Task: estimate the HSE06 result for Al2AuAgLa8 (space group I4/mmm, #139) (+4.5% [100]/[001] shear strain).
Answer: DOS near EF (about ±0.4 eV) 0.776 states/eV per atom, E_strain 5.712 meV/atom and shearing stress 1.326 GPa

Q: What does PBEsol give for Au3Pt (space group C2/m, #12)?
A: The DOS near EF (about ±0.4 eV) is 0.392 states/eV per atom.